DFT results

Crystal; Case; Theory; Remark; Activation energy E_a (reference: reactants adsorbed separately) [eV]
the reaction NH3* + O* → NH2* + OH* on Si-terminated HfSi(210) (axes b < c < a); -; rev-vdW-DF2; this method missed its lab check; 1.38
the reaction Al(CH3)3Cl* + MoCl4* → Al(CH3)2Cl* + Mo(CH3)Cl4* on Mo(111); -; RPBE//rev-vdW-DF2; "the path may rise further; the barrier may be far too high, as the path may not begin at the reactant's lowest pose; only an estimate, as no saddle converged; further bonds break past the saddle"; 0.57
the reaction HfBr4* + H* → HfBr3* + HBr* on Hf/N-terminated HfN(100); -; optB88-vdW//rev-vdW-DF2; "the same calculation in rev-vdW-DF2 missed its lab check; freeing the products takes more than this barrier; a reactant or product has no intact minimum"; 3.33
surface reaction C6H6(ads) + O(ads) → cyclo[CCHCHCHCHCH](ads) + OH(ads) on Rh(100); -; r²SCAN+rVV10//rev-vdW-DF2; the same calculation in rev-vdW-DF2 missed its lab check; 1.35
the reaction ZrF4* + Si* → ZrF3* + SiF* on Si-terminated ZrSi2(021) (axes c < a < b); -; RPBE//rev-vdW-DF2; "the saddle is only one stage's, and another may be higher; DFT didn't follow the whole path"; 0.35
reaction Ir(MeCp)(chd)* + O* → Ir(cyclo[C(CH2)CHCHCHCH])(chd)* + OH* on Ir(100); chd: 1,3-cyclohexadiene; rev-vdW-DF2; "this method missed its lab check; an adsorbate's ring lies on the surface, and has nearly left its metal"; 0.93
*H2O + *O → 2 *OH over Ti5Si3(0001) (Si/Ti-terminated); -; RPBE//rev-vdW-DF2; "the program warned about an electronic state; an adsorbed atom has sunk below the surface; the barrier may be too low, as DFT didn't follow the whole path"; 0.63
reaction of adsorbed Ta(CH3O)5 with adsorbed H to form adsorbed Ta(CH3O)4 and CH3OH on the N-terminated (10-11) surface of ε-TaN; -; optB88-vdW//rev-vdW-DF2; "the same calculation in rev-vdW-DF2 missed its lab check; the saddle is only one stage's, and another may be higher; DFT didn't follow the whole path"; 2.18
reaction Ru(CH2CHCHCH2)(PhEt)* + O* → Ru(CH2CHCHCH2)* + cyclo[C(CH2CH3)(O)CHCHCHCHCH]* on Ru(0001) precovered with 5.0 O per nm²; 1.59 nm² cell, PhEt: ethylbenzene; optB88-vdW//rev-vdW-DF2; "the same calculation in rev-vdW-DF2 missed its lab check on clean surfaces' barriers; a pose with a barely broken bond is lower; an adsorbed state may be short-lived; the barrier may be far too high, as the path may not begin at the reactant's lowest pose; the barrier may be too low, as DFT didn't follow the whole path; DFT didn't follow the whole path"; 1.14
elementary step Al(C2H5)3* + RuCl4* → Al(C2H5)3Cl* + RuCl3* on Al/Ru-terminated RuAl(110); -; r²SCAN+rVV10//rev-vdW-DF2; "the same calculation in rev-vdW-DF2 missed its lab check; close to its periodic image, so may depend on the cell's size; the path's real top is probably higher; only an estimate, as no saddle converged; the slab's lower magnetic state isn't used; further bonds break past the saddle"; 1.90